formula; symmetry; method; result
Ag2 As1 Cl6 Na1; R3; HSE06 hybrid DFT; "calculated smallest valence-to-conduction band separation at the same k-point 4.18 eV; calculated electronic band gap E_g with SOC included 4.03 eV; calculated minimum direct band gap with spin-orbit coupling 4.10 eV"
Ta2Ni2Ir; P4/mbm; r2SCAN meta-GGA; formation energy -0.5 eV per atom